Calculated properties

Sb$_{2}$Se$_{2}$Te (R-3m), nanosheet, 2 layers by r2SCAN+rVV10 -> computed band gap E$_{g}$ 0.61 eV
GeSiO$_{4}$ (P-42$_{1}$m), (001)-oriented surface, 11.2 Å film by DFT-LDA -> computed band gap E$_{g}$ 0.85 eV
PbSbAsO$_{6}$ (P312) by WC -> computed band gap E$_{g}$ 1.94 eV
GeSe2 (Fdd2), (100) surface, 12.7 Å film by HSE06@PBE -> computed band gap E$_{g}$ 1.84 eV [experiment: bulk GeSe2 (amorphous): optical gap = 2.2 eV (optical absorption)]
TiSiC$_{2}$ (P3m1) by RPBE -> computed band gap E$_{g}$ 1.09 eV
W$_{2}$S$_{3}$Te (Pmn2$_{1}$) by HSE06@PBE -> computed band gap E$_{g}$ 1.12 eV
B1 KH, (110)-oriented surface, 15.9 Å film by HSE06 hybrid DFT -> computed band gap E$_{g}$ 3.27 eV
PbSnSb2 (R3m) by DFT (PBEsol) -> computed band gap E$_{g}$ 0.00 eV
HfTiO$_{4}$ (hafnium titanium oxide) (Pmma), (100)-oriented surface, 5.8 Å film by r2SCAN meta-GGA -> computed band gap E$_{g}$ 2.72 eV [experiment: HfTiO4 (orthorhombic, Pbcn): optical gap = 3.42 eV (film, annealed, indirect allowed transition, XPS Hf:Ti 0.38:0.62, optical absorption)]
alpha-HgI$_{2}$ by r2SCAN+D4 -> computed band gap E$_{g}$ 1.49 eV [experiment: band gap = 2.1 eV (red tetragonal, 300 K)]
Li4NF (I41/a) by HSE06 hybrid DFT -> computed band gap E$_{g}$ 3.47 eV
CdZn$_{2}$S$_{3}$ (cadmium zinc sulfide) (I-4m2), (100)-oriented surface, 5.9 Å film by PBEsol+D3(BJ) -> computed band gap E$_{g}$ 1.97 eV